DFT results

Task: estimate the transition-state theory on rev-vdW-DF2//r2SCAN+rVV10 result for the reaction [C8H17O3P]H* + RuO4 → [C8H17O3P]ORuO2(OH)* at a full inhibitor layer of octylphosphonic acid (bound by OctPO3H2 → PC8H18O3* + ½ H2; 5.4 per nm²) on bare Cu(111) (1.48 nm² cell, gas at 10 Pa) (remark: not checked against measurements; with estimated vibrations).
Answer: Arrhenius Ea of the reaction from the adsorbed state at 250 °C 0.94 eV, log10[k(250 °C)/s⁻¹] for the adsorbed precursor state reacting 2.5, common logarithm of the rate coefficient for the reverse process (per second) at 250 °C -2.8 and log10 of the reaction probability at 250 °C -10.9

Q: What does transition-state theory on r2SCAN+rVV10 give for the reaction SiMe3(NMe2) → C5H14NSi* + H* (by C-H scission; SiMe3(NMe2) = (dimethylamino)trimethylsilane) on bare Rh(111) (0.99 nm² cell, gas at 10 Pa) (remark: this method missed its lab check on sticking probabilities; r2SCAN+rVV10's magnetism here may be an artefact; with estimated vibrations)?
A: The Arrhenius Ea of the reaction from the adsorbed state at 250 °C is 0.26 eV, the log10 of the frequency factor for reaction of the adsorbed molecule in s⁻¹ at 250 °C is 12.4, the log10[k(250 °C)/s⁻¹] for the adsorbed precursor state reacting is 9.9, the common logarithm of the rate coefficient for the reverse process (per second) at 250 °C is 4.4 and the log10 of the reaction probability at 250 °C is 0.0.

Task: estimate the transition-state theory on r2SCAN+rVV10 result for the reaction Mo(C6H6)2 → Mo(C6H6)* + C6H6 on TiN(111) with θ(O) = 1 at the next N sites and θ(H) = 1/3 on top of the O (10 Pa gas pressure, 0.93 nm² cell) (remark: this method missed its lab check on sticking probabilities; a lower path may exist; a structure isn't fully relaxed).
Answer: Arrhenius Ea of the reaction from the adsorbed state at 250 °C 1.75 eV, log10 of the frequency factor for reaction of the adsorbed molecule in s⁻¹ at 250 °C 13.5, log10[k(250 °C)/s⁻¹] for the adsorbed precursor state reacting -3.3, common logarithm of the rate coefficient for the reverse process (per second) at 250 °C 2.3 and log10 of the reaction probability at 250 °C -11.4

Q: What does transition-state theory on optB88-vdW//r2SCAN+rVV10 give for the reaction MoF6 → MoF4* + F* + F* at a full inhibitor layer of butanethiol (bound by BuSH → C4H9S* + ½ H2; 5.9 per nm²) on Mo(110) (clean surface) (10 Pa gas pressure, 1.54 nm² cell) (remark: not checked against measurements; each molecule is taken to wait as the bound ion; from a constrained structure, not a true saddle; the adsorbed precursor is ionized, so this holds only at about one per cell; the inhibitors move aside, over an unknown barrier; the top may be a constrained point on the way into the layer; with estimated vibrations)?
A: The Arrhenius Ea of the reaction from the adsorbed state at 400 °C is 1.73 eV, the log10[k(400 °C)/s⁻¹] for the adsorbed precursor state reacting is -0.8 and the log10 of the site-normalized forward reaction rate in s⁻¹ at 400 °C, treating the reaction as irreversible is -2.4.

Q: What does transition-state theory on r2SCAN+rVV10 give for the reaction O-H* + Si(nPr)(OMe)3 → O-Si(nPr)(OMe)2* + MeOH (Si(nPr)(OMe)3 = trimethoxy(propyl)silane) on β-Si3N4(0001) surface with OH and NH densities of 6.0 and 6.0 nm⁻², respectively (10 Pa gas pressure, 1.50 nm² cell) (remark: this method missed its lab check on sticking probabilities; a lower path may exist; the slab has a lower form)?
A: The Arrhenius Ea of the reaction from the adsorbed state at 250 °C is 1.14 eV, the log10 of the frequency factor for reaction of the adsorbed molecule in s⁻¹ at 250 °C is 11.6, the log10[k(250 °C)/s⁻¹] for the adsorbed precursor state reacting is 0.6, the common logarithm of the rate coefficient for the reverse process (per second) at 250 °C is 2.1 and the log10 of the reaction probability at 250 °C is -9.6.

Task: estimate the transition-state theory on optB88-vdW//r2SCAN+rVV10 result for the reaction [C6H5O]* + HfCl4 → Cl* + [C6H5O]HfCl3* at a full inhibitor layer of phenol (bound by phenol → C6H5O* + ½ H2; 2.7 per nm²) on W(110) (clean surface) (10 Pa gas pressure, 1.48 nm² cell) (remark: not checked against measurements; from a constrained structure, not a true saddle; the top may be a constrained point on the way into the layer; with estimated vibrations).
Answer: Arrhenius Ea of the reaction from the adsorbed state at 250 °C 0.30 eV, log10[k(250 °C)/s⁻¹] for the adsorbed precursor state reacting 10.5, common logarithm of the rate coefficient for the reverse process (per second) at 250 °C 5.5 and log10 of the site-normalized forward reaction rate in s⁻¹ at 250 °C, treating the reaction as irreversible 4.0

Q: What does transition-state theory on rev-vdW-DF2//r2SCAN+rVV10 give for the reaction HfCl4 → HfCl3* + Cl* on bare β-Mo2N(001) (10 Pa gas pressure, 1.44 nm² cell) (remark: this method missed its lab check on sticking probabilities; its electronic state is in doubt; r2SCAN+rVV10's magnetism here may be an artefact; the slab has a lower form)?
A: The Arrhenius Ea of the reaction from the adsorbed state at 250 °C is 0.84 eV, the log10[k(250 °C)/s⁻¹] for the adsorbed precursor state reacting is 5.3 and the log10 of the site-normalized forward reaction rate in s⁻¹ at 250 °C, treating the reaction as irreversible is 4.1.

Task: estimate the transition-state theory on r2SCAN+rVV10 result for the reaction O-H* + HfCl4 → O-HfCl3* + HCl at a full inhibitor layer of butanethiol (bound by BuSH + OH* → C4H9S* + H2O; 5.8 per nm²), less one molecule per cell, on hydroxylated (0001) surface of hexagonal La2O3 with 10.0 OH groups per nm² (10 Pa gas pressure, 1.20 nm² cell) (remark: not checked against measurements; from a constrained structure, not a true saddle; the slab has a lower form; the surface has many forms, and lower ones may exist; the true top may be higher; with estimated vibrations).
Answer: Arrhenius Ea of the reaction from the adsorbed state at 250 °C 0.47 eV, log10 of the frequency factor for reaction of the adsorbed molecule in s⁻¹ at 250 °C 12.2, log10[k(250 °C)/s⁻¹] for the adsorbed precursor state reacting 7.7 and log10 of the reaction probability at 250 °C -4.5

Q: What does transition-state theory on rev-vdW-DF2//r2SCAN+rVV10 give for the reaction Ru(EtCp)2 → C14H17Ru* + H* (by C-H scission; Ru(EtCp)2 = bis(ethylcyclopentadienyl)ruthenium) at a full inhibitor layer of (dimethylamino)dimethyl(3,3,3-trifluoropropyl)silane (bound by SiMe2(C2H4CF3)(NMe2) → SiC7H15NF3* + ½ H2; 1.9 per nm²), less one molecule per cell, on bare Ru(0001) (1.57 nm² cell, gas at 10 Pa) (remark: not checked against measurements; an unconfirmed saddle; with estimated vibrations)?
A: The Arrhenius Ea of the reaction from the adsorbed state at 250 °C is 0.57 eV, the log10[k(250 °C)/s⁻¹] for the adsorbed precursor state reacting is 7.6, the common logarithm of the rate coefficient for the reverse process (per second) at 250 °C is 9.7 and the log10 of the reaction probability at 250 °C is 0.0.

Q: What does transition-state theory on rev-vdW-DF2//r2SCAN+rVV10 give for the reaction O-H* + MoO2Cl2 → O-MoO2Cl* + HCl at a full inhibitor layer of butylsilane (bound by SiH3(nBu) + H* → SiC4H11* + H2; 2.7 per nm²), less one molecule per cell, on amorphous Al2O3 with 7.2 OH per nm² (1.11 nm² cell, gas at 10 Pa) (remark: not checked against measurements; a higher saddle may lie on the way; an unconfirmed saddle; one patch of a glass that a learned potential made; the slab has a lower form; with estimated vibrations)?
A: The Arrhenius Ea of the reaction from the adsorbed state at 400 °C is 0.41 eV, the log10[k(400 °C)/s⁻¹] for the adsorbed precursor state reacting is 10.2, the common logarithm of the rate coefficient for the reverse process (per second) at 400 °C is 11.2 and the log10 of the reaction probability at 400 °C is -3.7.

Task: estimate the transition-state theory on rev-vdW-DF2//r2SCAN+rVV10 result for the reaction C5H13O2Si* + H2O → C5H14O3Si + H* at a full inhibitor layer of trimethoxy(propyl)silane (bound by Si(nPr)(OMe)3 + H* → SiC5H13O2* + CH4O; 2.0 per nm²) on amorphous WO3 with 4.1 OH per nm² (a model of tungsten's native oxide) (1.46 nm² cell, gas at 10 Pa) (remark: r2SCAN+rVV10 missed its lab check on layers' densities and losses; one patch of a glass that a learned potential made).
Answer: Arrhenius Ea of the reaction from the adsorbed state at 250 °C 0.91 eV, log10[k(250 °C)/s⁻¹] for the adsorbed precursor state reacting 1.8, common logarithm of the rate coefficient for the reverse process (per second) at 250 °C 2.6, Ea for desorption of the gaseous product (Arrhenius, 250 °C) 0.96 eV, 250 °C desorption rate constant of the gaseous product, as log10(k/s⁻¹) 10.2 and log10 of the reaction probability at 250 °C -11.3

Q: What does transition-state theory on HSE06-D3(BJ)//r2SCAN+rVV10 give for the reaction O-H* + Ru(EtCp)2 → O-Ru(EtCp)* + EtCpH (Ru(EtCp)2 = bis(ethylcyclopentadienyl)ruthenium) on hydroxylated rutile SnO2(110) (4.7 terminal and 4.7 bridging OH per nm²) (10 Pa gas pressure, 1.29 nm² cell) (remark: r2SCAN+rVV10 missed its lab check on sticking probabilities; an electron probably moves on adsorption; sensitive to the slab's thickness)?
A: The Arrhenius Ea of the reaction from the adsorbed state at 250 °C is 2.36 eV and the log10[k(250 °C)/s⁻¹] for the adsorbed precursor state reacting is -9.2.

Q: What does transition-state theory on rev-vdW-DF2//r2SCAN+rVV10 give for the reaction [C2H3O2]* + Mo(MeCp)(CO)2(NO) → [C2H3O2]Mo(MeCp)(CO)(NO)* + CO (Mo(MeCp)(CO)2(NO) = dicarbonyl(methylcyclopentadienyl)(nitrosyl)molybdenum) at a full inhibitor layer of acetic acid (bound by AcOH + OH* → C2H3O2* + H2O; 3.4 per nm²), less one molecule per cell, on a-SiO2 slab with 4.1 surface OH per nm² (10 Pa gas pressure, 1.45 nm² cell) (remark: not checked against measurements; from a constrained structure, not a true saddle; one patch of a glass that a learned potential made; the slab has a lower form; with estimated vibrations)?
A: The Arrhenius Ea of the reaction from the adsorbed state at 250 °C is 1.54 eV, the log10[k(250 °C)/s⁻¹] for the adsorbed precursor state reacting is -2.3, the common logarithm of the rate coefficient for the reverse process (per second) at 250 °C is 12.8 and the log10 of the reaction probability at 250 °C is -15.3.

Task: estimate the transition-state theory on optB88-vdW//r2SCAN+rVV10 result for the reaction Ge-H* + GeCl4 → Ge-Cl* + GeHCl3 on Si0.5Ge0.5(100)-(2×1), with one H on each dimer atom (1.22 nm² cell, gas at 10 Pa) (remark: r2SCAN+rVV10 missed its lab check on sticking probabilities; a lower path may exist; one random arrangement of the alloy).
Answer: Arrhenius Ea of the reaction from the adsorbed state at 250 °C 0.94 eV, log10[k(250 °C)/s⁻¹] for the adsorbed precursor state reacting 3.4, common logarithm of the rate coefficient for the reverse process (per second) at 250 °C 0.5 and log10 of the reaction probability at 250 °C -9.0

Task: estimate the transition-state theory on r2SCAN+rVV10 result for the reaction Si-H* + MoO2Cl2 → Si-MoO2Cl* + HCl (with one of its O inserted into a bond of the surface) on H-terminated Si(100)-(2×1), one H per surface dimer atom (10 Pa gas pressure, 1.18 nm² cell) (remark: this method missed its lab check on sticking probabilities; a lower, reacted state exists; a spin crossing wasn't calculated; a structure isn't fully relaxed; other bonds change too; the saddle may be that of another motion; with estimated vibrations).
Answer: Arrhenius Ea of the reaction from the adsorbed state at 250 °C 1.08 eV, log10 of the frequency factor for reaction of the adsorbed molecule in s⁻¹ at 250 °C 12.9, log10[k(250 °C)/s⁻¹] for the adsorbed precursor state reacting 2.5, common logarithm of the rate coefficient for the reverse process (per second) at 250 °C 8.0 and log10 of the reaction probability at 250 °C -10.8

Task: estimate the transition-state theory on r2SCAN+rVV10 result for the reaction C4H7O* + H2O → butanal + OH* at a full inhibitor layer of butanal (bound by butanal → C4H7O* + ½ H2; 5.4 per nm²) on Pt(111) (clean surface) (10 Pa gas pressure, 1.67 nm² cell) (remark: this method missed its lab check on layers' densities and losses).
Answer: Arrhenius Ea of the reaction from the adsorbed state at 250 °C 1.48 eV, log10 of the frequency factor for reaction of the adsorbed molecule in s⁻¹ at 250 °C 12.2, log10[k(250 °C)/s⁻¹] for the adsorbed precursor state reacting -2.1, common logarithm of the rate coefficient for the reverse process (per second) at 250 °C 7.6 and log10 of the reaction probability at 250 °C -16.9

Q: What does transition-state theory on ωB97M-V//r2SCAN+rVV10 give for the reaction O-H* + MoOCl4 → O-MoOCl3* + HCl on a-InGaZnO4 slab with 6.9 surface OH per nm² (10 Pa gas pressure, 1.16 nm² cell) (remark: r2SCAN+rVV10 missed its lab check on sticking probabilities; a higher saddle may lie on the way; an unconfirmed saddle; from a constrained structure, not a true saddle; includes a rearrangement of the surface; one patch of a glass that a learned potential made; the adsorbed molecule has a nearly broken bond; the slab has a lower form; with estimated vibrations)?
A: The Arrhenius Ea of the reaction from the adsorbed state at 250 °C is 1.79 eV and the log10[k(250 °C)/s⁻¹] for the adsorbed precursor state reacting is -3.7.

Task: estimate the transition-state theory on r2SCAN+rVV10 result for the reaction O-H* + Hf(MeCp)2Me(OMe) → O-Hf(MeCp)2(OMe)* + CH4 (Hf(MeCp)2Me(OMe) = methoxo(methyl)bis(methylcyclopentadienyl)hafnium) on (0001)-oriented 4H-SiC whose topmost Si atoms each carry one OH (10 Pa gas pressure, 0.98 nm² cell) (remark: this method missed its lab check on sticking probabilities; on the hexagonally stacked one of this polytype's two terraces; the saddle may be that of another motion).
Answer: Arrhenius Ea of the reaction from the adsorbed state at 250 °C 1.22 eV, log10 of the frequency factor for reaction of the adsorbed molecule in s⁻¹ at 250 °C 10.4, log10[k(250 °C)/s⁻¹] for the adsorbed precursor state reacting -1.3, common logarithm of the rate coefficient for the reverse process (per second) at 250 °C -4.6 and log10 of the reaction probability at 250 °C -13.2

Task: estimate the transition-state theory on r2SCAN+rVV10 result for the reaction WCl4* + H2 → WHCl3* + HCl on Cu2O(100) with a bridging-OH density of 5.6 nm⁻² (copper native-oxide model), holding the O-WCl4* left when WCl5 reacts with O-H* and releases HCl (10 Pa gas pressure, 1.43 nm² cell) (remark: not checked against measurements).
Answer: Arrhenius Ea of the reaction from the adsorbed state at 250 °C 1.03 eV, log10 of the frequency factor for reaction of the adsorbed molecule in s⁻¹ at 250 °C 13.1, log10[k(250 °C)/s⁻¹] for the adsorbed precursor state reacting 3.2, common logarithm of the rate coefficient for the reverse process (per second) at 250 °C 11.9, Ea for desorption of the gaseous product (Arrhenius, 250 °C) 0.39 eV and log10 of the pre-exponential of the product desorption step in s⁻¹ at 250 °C 14.9

Task: estimate the transition-state theory on r2SCAN+rVV10 result for the reaction MoOCl4 → MoOCl3* + Cl* on pristine TiC(100) (10 Pa gas pressure, 1.21 nm² cell) (remark: this method missed its lab check on sticking probabilities).
Answer: Arrhenius Ea of the reaction from the adsorbed state at 250 °C 0.66 eV, log10 of the frequency factor for reaction of the adsorbed molecule in s⁻¹ at 250 °C 12.9, log10[k(250 °C)/s⁻¹] for the adsorbed precursor state reacting 6.5, common logarithm of the rate coefficient for the reverse process (per second) at 250 °C 4.9 and log10 of the site-normalized forward reaction rate in s⁻¹ at 250 °C, treating the reaction as irreversible 4.2

Task: estimate the transition-state theory on r2SCAN+rVV10 result for the reaction O-H* + Hf(NMe2)4 → O-Hf(NMe2)3* + HNMe2 (Hf(NMe2)4 = tetrakis(dimethylamido)hafnium) at a full inhibitor layer of FC6H4NH2 (bound by FC6H4NH2 + OH* → C6H5NF* + H2O; 3.3 per nm²) on amorphous HfO2 with 6.7 OH per nm² (1.19 nm² cell, gas at 10 Pa) (remark: not checked against measurements; a surface atom is drawn up, over an unknown barrier; from a constrained structure, not a true saddle; one patch of a glass that a learned potential made; the inhibitors move aside, over an unknown barrier; with estimated vibrations).
Answer: Arrhenius Ea of the reaction from the adsorbed state at 250 °C 1.06 eV, log10 of the frequency factor for reaction of the adsorbed molecule in s⁻¹ at 250 °C 9.9, log10[k(250 °C)/s⁻¹] for the adsorbed precursor state reacting -0.3, common logarithm of the rate coefficient for the reverse process (per second) at 250 °C 9.0 and log10 of the reaction probability at 250 °C -12.2

Q: What does transition-state theory on rev-vdW-DF2//r2SCAN+rVV10 give for the reaction Mo(C6H6)* + H2 → Mo(H2)* + C6H6 (with the co-reactant's H-H bond parted) on a-TiO2 surface (4.1 OH·nm⁻²) after conversion of Mo(C6H6)2 to Mo(C6H6)* with C6H6 evolution (10 Pa gas pressure, 1.46 nm² cell) (remark: not checked against measurements; a lower path may exist; a spin crossing wasn't calculated; one patch of a glass that a learned potential made; the precursor's own reaction is doubtful)?
A: The Arrhenius Ea of the reaction from the adsorbed state at 250 °C is 1.16 eV, the log10[k(250 °C)/s⁻¹] for the adsorbed precursor state reacting is 1.8 and the log10 of the reaction probability at 250 °C is -10.0.

Task: estimate the transition-state theory on rev-vdW-DF2//r2SCAN+rVV10 result for the reaction N-H* + Hf(NMe2)4 → N-Hf(NMe2)3* + HNMe2 (Hf(NMe2)4 = tetrakis(dimethylamido)hafnium) on theta-TaN(0001), NH-terminated, with NH filling all sites of the next N layer (10 Pa gas pressure, 0.89 nm² cell) (remark: this method missed its lab check on sticking probabilities; a structure isn't fully relaxed; crowded by its periodic images; its electronic state is in doubt).
Answer: Arrhenius Ea of the reaction from the adsorbed state at 250 °C 0.83 eV, log10[k(250 °C)/s⁻¹] for the adsorbed precursor state reacting 0.5 and common logarithm of the rate coefficient for the reverse process (per second) at 250 °C 7.5

Task: estimate the transition-state theory on r2SCAN+rVV10 result for the reaction Ru(C5H5)* + H2 → RuH* + CpH on AlN(0001), with NH2 on three in four of the top Al atoms and NH3 on the rest, carrying the product of N-H* + RuCp2 → N-Ru(C5H5)* + CpH (1.00 nm² cell, gas at 10 Pa) (remark: not checked against measurements; a structure isn't fully relaxed; an approximate top, which may be no true saddle; the polar slab has an unscreened field; the reference surface relaxed to a lower form; the saddle covers only part of the step).
Answer: Arrhenius Ea of the reaction from the adsorbed state at 250 °C 1.65 eV, log10 of the frequency factor for reaction of the adsorbed molecule in s⁻¹ at 250 °C 10.7, log10[k(250 °C)/s⁻¹] for the adsorbed precursor state reacting -5.2, common logarithm of the rate coefficient for the reverse process (per second) at 250 °C 8.5 and log10 of the site-normalized forward reaction rate in s⁻¹ at 250 °C, treating the reaction as irreversible -12.8